Within r²SCAN+rVV10, layered hexagonal (held flat) AlN with Y on 8.33% of the cation sites (clamped to the wurtzite phase's (0001) plane at +1% biaxial strain, one quasi-random Al44Y4N48 cell) is found to have an effective coordination number of Al of 3.6, a mean bond length of Al of 1.855 Å, an effective coordination number of Y of 4.5, a mean bond length of Y of 2.157 Å, an effective coordination number of N of 3.5 and a mean bond length of N of 1.862 Å.

Within RPBE on r²SCAN geometries, Re migration by the vacancy mechanism in Ti3SiC2 (P63/mmc) (on Si's site, paired with a vacancy of Si) (remark: the same calculation in r2SCAN missed its lab check; diffusion in real samples may be far faster) is found to have an activation energy of diffusion with equilibrium vacancies (against bulk Si) of 2.90 eV.

Within HISS, interstitial Fe near the interface of SiO2 on Si(001) (model 2) (1.5 Å into the Si from interface 1, bonded to 4 O at charge +2, bonded to 6 Si at charge -2, Fermi level at the VBM of Si, against bcc Fe) (remark: one site in one model; includes a wider rearrangement of the stack; the defect moves or rebonds away from this site; a charge may be bound only by the small cell; a hybrid's energy for a metal is a doubtful reference; not checked against measurements) is found to have a formation energy (charge +1) of 0.32 eV.

The reaction Al(tfac)3* → Al vacancy + Al(tfac)3(g) (tfac = trifluoroacetylacetonate) at a top Al atom (originally bonded to 6 F) on α-AlF3(01-12) at its sixfold site (1.92 nm² cell) was studied in ωB97M-V//r²SCAN+rVV10 (remark: not checked against measurements; a state may be metastable), where its desorption energy of the etch product equals 3.82 eV.

Zn on Ga's site next to a vacancy of Ga in wurtzite GaN (P63mc) (net spin 0 μB at charge 0 and 1 μB at charge -1, in a metastable form at charge -1) was studied in DFT-HSE06 (remark: the same atoms are lower as another defect; such energies were too low in their lab check), where its vertical emission energy if radiative (electron capture at charge 0) equals 0.19 eV, its vertical photoionization energy (electron release from charge -1) equals 2.16 eV, its vertical emission energy if radiative (hole capture at charge -1) equals 1.05 eV and its vertical photoionization energy (hole release from charge 0) equals 3.02 eV.

Within ωB97X-D3(BJ), an intermediate in the gas-phase formation of Ir(CH3)4F2 and Al(CH3)2F from Ir(CH3)3F3 and Al(CH3)3 via ligand exchange (doublet, whose only reacting bonds are the old Al-C and the new Al-F, off the path) is found to have a Al-F distance (bond that the reaction forms) of 1.69 Å and a Al-F Mayer bond order (bond that the reaction forms) of 0.92.

Within HSE06 on r²SCAN geometries, an O atom (bonded to 2 In and 1 Ga; 3.24 Å from the defect) at an O vacancy (charge +2; the missing O was bonded to 1 In and 3 Ga; nearest metals Ga at 1.8 Å, Ga at 2.3 Å, In at 2.8 Å, Ga at 3.2 Å and Ga at 3.5 Å) in amorphous oxide of In and Ga in the atomic ratio 1:2 (remark: such values missed their lab check; a learned potential made the glass) is found to have a quadrupole coupling C_Q of ¹⁷O of 6.51 MHz.

Within DFT-PBEsol, NbOI2-type monolayer NbOI2 (at +4% strain along the metal-oxygen chain axis with the other axis held, uniform polarization reversal at fixed lattice) (remark: not checked against measurements) is found to have a switching barrier of 111.85 meV per 8-atom cell.

An N atom (in C7H11HfN; bonded to 2 C and Hf, and to Zr of the surface) of the adsorbed product of the step O-H* + O-Hf(C5H5)(NMe2)2* → (O)2Hf(C5H5)(NMe2)* + HNMe2 (earlier: HfCp(NMe2)3 binds at O-H and loses NMe2 as HNMe2) on OH-terminated m-ZrO2(-111) (4.5 bridging OH nm⁻²) (at a coverage of 0.75/nm²) was studied in HSE06 ΔSCF on r²SCAN+rVV10 geometries (remark: not checked against measurements; the product may have lower forms), where its core-level N 1s binding-energy shift (relative to N bonded to 2 C and Hf in gaseous HfCp(NMe2)3, a mean over 3 such atoms) equals 0.05 eV.

The reaction Co(THF)* + 2 Cl* → CoCl2(THF)(g) at the added Co atom (originally bonded to 4 Cl) on CoCl2(10-14) with one added CoCl2 unit (1.49 nm² cell) was studied in rev-vdW-DF2//r²SCAN+rVV10 (remark: not checked against measurements), where its desorption energy of the etch product equals 1.51 eV.

Within r²SCAN+rVV10//rev-vdW-DF2, the reaction SiH3Cl* → SiH2Cl* + H* on Si-terminated CoSi2(111) precovered with 5.4 Co per nm² (1.12 nm² cell) (remark: the same calculation in rev-vdW-DF2 missed its lab check on clean surfaces' barriers; may include the slab's own magnetism; it binds differently on the clean surface; DFT didn't follow the whole path; the clean surface's value is doubtful) is found to have an energy of the transition state less that on the clean surface, both relative to the gas of -2.35 eV.

An O atom (neighbours Ga at 1.85 Å (which has 4 O), Zn at 2.06 Å (5 O), In at 2.18 Å (5 O); 1.74 Å from the defect) at an O vacancy (charge +2; the missing O was bonded to 2 In and 2 Zn; nearest metals In at 2.0 Å, Zn at 2.5 Å, In at 2.6 Å, Zn at 3.1 Å and Zn at 3.3 Å) in low-density amorphous InGaZnO4 (5.53 g/cm³) (1 eV broadening applied, energy calibrant: measured ZnO peak) was studied in r²SCAN with half a core hole (remark: such values missed their lab check; a learned potential made the glass; includes a lasting rearrangement of the glass), where its onset of the O K-edge absorption (where the cross-section reaches 0.25 Mb) equals 531.46 eV, its centroid of the O K-edge absorption (over 528 to 548 eV) equals 538.43 eV, its peak energy of the O K-edge absorption (1st of 3 peaks) equals 534.2 eV, its peak energy of the O K-edge absorption (2nd of 3 peaks) equals 540.0 eV and its peak energy of the O K-edge absorption (3rd of 3 peaks) equals 543.6 eV.